DFT results

- dissociative electron ionisation of an isolated RhH(CO)2 molecule into RhH(CO)⁺, neutral CO and 2 outgoing electrons: CCSD(T)//ωB97X-D3(BJ) (remark: not checked against measurements) thermochemical threshold energy at 0 K 9.82 eV